Computed values

D022 Al<sub>3</sub>V, negative charge carriers (e⁻) | r2SCAN + spin-orbit coupling (remark: The undoped crystal's own electrons and holes change the coefficient by 10 μV/K or more up to 10²⁰ per cm³ at 300 K, up to 10²¹ at 600 K and up to 10²¹ at 900 K, and the second set's often at heavier doping and lower temperature too. Those values, of which some even have their sign reversed, hang on the overlap, and on giving electrons and holes the same relaxation time. HSE06 gives these bands no gap) | absolute Seebeck coefficient S(T = 300 K) at doping level N = 1e+18 cm⁻³: 2 μV K⁻¹ | absolute Seebeck coefficient S(T = 300 K) at doping level N = 1e+19 cm⁻³: 1 μV K⁻¹ | absolute Seebeck coefficient S(T = 300 K) at doping level N = 1e+20 cm⁻³: -5 μV K⁻¹ | absolute Seebeck coefficient S(T = 300 K) at doping level N = 1e+21 cm⁻³: -24 μV K⁻¹
LaLiO<sub>2</sub> [#14], mobile holes (h⁺) | r2SCAN + spin-orbit coupling | absolute Seebeck coefficient S(T = 300 K) at doping level N = 1e+18 cm⁻³: 647 μV K⁻¹ | absolute Seebeck coefficient S(T = 300 K) at doping level N = 1e+19 cm⁻³: 449 μV K⁻¹ | absolute Seebeck coefficient S(T = 300 K) at doping level N = 1e+20 cm⁻³: 256 μV K⁻¹ | absolute Seebeck coefficient S(T = 300 K) at doping level N = 1e+21 cm⁻³: 96 μV K⁻¹